R8 germanium (11-20) surface, H-terminated 17.3 Å slab; PBEsol; surface energy referenced to the bulk and molecular H2 0.503 J/m^2
diamond cubic tin (110) surface, H-terminated 11.5 Å slab; PBE (remark: doubtful: it includes the strain energy of another functional's geometry); surface energy referenced to the bulk and molecular H2 0.493 J/m^2
Si3Sn (11-20) surface (space group R3m), H-terminated 8.1 Å slab; r²SCAN (remark: doubtful: it includes the strain energy of another functional's geometry); surface energy referenced to the bulk and molecular H2 0.111 J/m^2
GeSi (11-20) surface (space group P-3m1), H-terminated 4.0 Å slab; PBEsol (remark: doubtful: it includes the strain energy of another functional's geometry); surface energy referenced to the bulk and molecular H2 0.244 J/m^2
Sn2GeSi (space group R3m), (11-20) surface, 4.3 Å film, hydrogen-capped; PBEsol; surface energy referenced to the bulk and molecular H2 0.354 J/m^2
Si2GeSn (space group R3m), (11-20) surface, 6.1 Å film, hydrogen-capped; PBEsol; surface energy referenced to the bulk and molecular H2 0.231 J/m^2
GeSn (11-20) surface (space group P3m1), H-terminated 4.3 Å slab; PET-MAD-S 1.6 (machine-learned potential); surface energy referenced to the bulk and molecular H2 0.432 J/m^2
Si2Sn (010) surface (space group Imm2), H-terminated 18.6 Å slab; PBE; surface energy referenced to the bulk and molecular H2 0.293 J/m^2
4H-SiC (space group P63mc), (10-10) surface, 10.7 Å film, hydrogen-capped; PET-OMat-S (machine-learned potential); surface energy referenced to the bulk and molecular H2 -0.171 J/m^2
SnSi2Ge3 (space group Imm2), (010) surface, 12.1 Å film, hydrogen-capped; AM05 (remark: doubtful: it includes the strain energy of another functional's geometry); surface energy referenced to the bulk and molecular H2 0.175 J/m^2
Ge3Si (100) surface (space group C2/m), H-terminated 6.5 Å slab; r²SCAN; surface energy referenced to the bulk and molecular H2 0.283 J/m^2
Si5C (space group I-4m2), (100) surface, 7.1 Å film, hydrogen-capped; PBE (remark: doubtful: it includes the strain energy of another functional's geometry); surface energy referenced to the bulk and molecular H2 -0.418 J/m^2
GeSi3Sn2 (100) surface (space group Imm2), H-terminated 6.2 Å slab; MACE-MPA-0 (machine-learned potential); surface energy referenced to the bulk and molecular H2 0.200 J/m^2
SiSn (100) surface (space group Pmma), H-terminated 4.3 Å slab; LDA; surface energy referenced to the bulk and molecular H2 0.110 J/m^2
silicon-XII (10-10) surface, H-terminated 6.1 Å slab; PW91 (remark: doubtful: it includes the strain energy of another functional's geometry); surface energy referenced to the bulk and molecular H2 -0.033 J/m^2
Si5Sn (010) surface (space group Imm2), H-terminated 5.9 Å slab; LAK (remark: doubtful: it includes the strain energy of another functional's geometry); surface energy referenced to the bulk and molecular H2 0.049 J/m^2
GeSi2 (space group P3m1), (11-20) surface, 3.9 Å film, hydrogen-capped; PBEsol; surface energy referenced to the bulk and molecular H2 0.216 J/m^2
SnSiGe2 (space group R3m), (11-20) surface, 6.3 Å film, hydrogen-capped; PET-OMat-S (machine-learned potential); surface energy referenced to the bulk and molecular H2 0.164 J/m^2
lonsdaleite (carbon) (space group P6_3/mmc), (10-10) slab, H-terminated 10.8 Å slab; PET-MAD-S 1.6 (machine-learned potential); surface energy referenced to the bulk and molecular H2 -0.646 J/m^2
Ge5Si (010) surface (space group Imm2), H-terminated 6.1 Å slab; PBE; surface energy referenced to the bulk and molecular H2 0.345 J/m^2
SnGeSi4 (space group Imm2), (010) surface, 12.0 Å film, hydrogen-capped; PET-MAD-S 1.6 (machine-learned potential); surface energy referenced to the bulk and molecular H2 0.251 J/m^2
Ge5Sn (100) surface (space group I-4m2), H-terminated 8.2 Å slab; PBEsol; surface energy referenced to the bulk and molecular H2 0.377 J/m^2
Ge3SiSn2 (010) surface (space group Cm), H-terminated 4.3 Å slab; PBEsol (remark: doubtful: it includes the strain energy of another functional's geometry); surface energy referenced to the bulk and molecular H2 0.338 J/m^2
Ge4Sn (100) surface (space group C2/m), H-terminated 12.1 Å slab; MACE-MPA-0 (machine-learned potential); surface energy referenced to the bulk and molecular H2 0.386 J/m^2